DFT results

compound	space group	system	method	remark	result
Ba2La2NiTe2O12	R-3	(01-12) surface plane, outermost layer LaO, subsurface O, from the bulk band edges	r2SCAN+U	-	IP 5.60 eV
Sr6Mg2N	Fm-3m	(100) surface, ending in Sr4N over Sr	r2SCAN	-	workfunction 2.65 eV
lanthanum oxyorthosilicate	C2/c	V_O defect, site 4e at 0 0.25 0.25	r2SCAN with HSE06 band edges	further charges may be stable	(2+/+) defect level above the top of the valence band 3.60 eV; (2+/+) defect level below the bottom of the conduction band 1.97 eV; (+/0) defect level above the top of the valence band 3.63 eV; donor ionization energy (+/0) 1.94 eV
AlTiN2	P4/mmm	(001) surface, ending in AlN over TiN	r2SCAN	-	workfunction 2.57 eV
hafnia	Pca2_1	Fe_Hf defect	r2SCAN with HSE06 band edges	-	(2-/3-) defect level above the top of the valence band 5.40 eV; (2-/3-) defect level below the bottom of the conduction band 0.69 eV; (3-/4-) defect level above the top of the valence band 5.57 eV; (3-/4-) defect level below the bottom of the conduction band 0.52 eV
Li2CN2	I4/mmm	P on N's site, in the growth that favours it most	r2SCAN with HSE06 band edges	-	ΔEf(q = +1) with the Fermi energy at the VBM 1.09 eV; ΔEf(q = 0) with the Fermi energy at the VBM 2.21 eV
ZnTe	-	Ga migration by the vacancy mechanism, zinc-blende, on Zn's site, paired with a vacancy of Zn, charge -1	RPA+ on r2SCAN's orbitals	this method missed its lab check	energy barrier for migration in three dimensions 1.66 eV
Sr4ScMoO8 (strontium scandium molybdenum oxide)	P2/m	(001) surface plane, outermost layer 2 O, subsurface 2 Sr	r2SCAN+U	-	μ_loc (topmost Mo atoms) 0.52 Bohr magnetons
diamond-cubic silicon	-	Ca_i migration, 2+ charge state	HSE06	-	3D migration energy barrier Em 1.64 eV
alpha-quartz SiO2	P3221	S on O's site next to interstitial Na	HSE06	S_O–Na_i(+3) may not be converged; the host may rearrange around S_O–Na_i(+3)	(3+/0) defect level above the top of the valence band 2.25 eV; (3+/0) defect level below the bottom of the conduction band 5.53 eV
ZnGaAlO4	Imma	O vacancy, site 8i at 0.23 0.25 0.02	r2SCAN with HSE06 band edges	further charges may be stable	zero-phonon line energy E_ZPL for capture of a hole by the defect with charge +1 2.90 eV; Franck-Condon shift dFC for capture of a hole by a center of charge +1 1.25 eV; mean phonon energy ħω for hole capture at q = +1 46 meV; lower bound to the Huang-Rhys S factor for hole capture at a centre in charge state +1 27.0; classical nonradiative hole-trapping barrier (defect charge +1 before capture) 0.55 eV; PL peak position for radiative hole capture by the +1 charge state 1.65 eV
Dy4B4O11F2	C2/c	(001) surface, ending in B over O and O, from the bulk band edges	r2SCAN	4f levels left out	EA 0.99 eV
SrNi2F6	P-31m	(10-11) surface, ending in F over F and Ni, from the bulk band edges	r2SCAN+U	-	IP 7.70 eV
K2Na(NH2)3	P4_2/m	(100) surface plane, outermost layer 2 H, subsurface 2 H, 2 N, 2 H, NaN (out of NaNH2) and 4 K, from the bulk band edges	r2SCAN	-	IP 4.97 eV
TiNbC2 (titanium niobium carbide)	P4/mmm	-	r2SCAN	-	formation energy per atom -0.84 eV atom⁻¹
monoclinic bismuth titanate	-	Ti_i defect	r2SCAN with HSE06 band edges	further charges may be stable	number of unpaired electrons (q = +4) 0.00; number of unpaired electrons (q = +3) 1; number of unpaired electrons (q = +2) 0.00